Computed values

- low-density a-InGaZnO4 (ρ = 4.75 g/cm³), O atom (bonded to 2 In and 1 Zn; 2.99 Å from the defect) at an O vacancy holding one H (charge -1; as H on metal; the missing O was bonded to 2 In and 1 Ga; nearest metals Ga at 1.8 Å, In at 2.2 Å, Zn at 2.7 Å, Ga at 3.0 Å and In at 3.2 Å): LAK on r²SCAN geometries (remark: such values missed their lab check; a learned potential made the glass; it may ionize in a larger cell; metals trap two of the electrons, and in HSE06 such forms are almost never as stable as charge +1) quadrupole coupling C_Q of ¹⁷O 5.09 MHz